amorphous Sb23Se77 by HSE06 hybrid DFT (remark: a learned potential made the glass; the network and its density may be an artifact of the potential) → calculated band gap excluding tail states 1.946 eV
Sb₀.₂Se₀.₈ glass by HSE06 hybrid DFT (remark: a learned potential made the glass; the network and its density may be an artifact of the potential) → calculated band gap excluding tail states 2.039 eV
amorphous Sb17Ge8Si8Se67 by r2SCAN+D3 (remark: a learned potential made the glass) → calculated band gap excluding tail states 1.791 eV
amorphous Sb12Si9Se79 by HSE06 hybrid DFT (remark: a learned potential made the glass; the network and its density may be an artifact of the potential) → calculated band gap excluding tail states 2.286 eV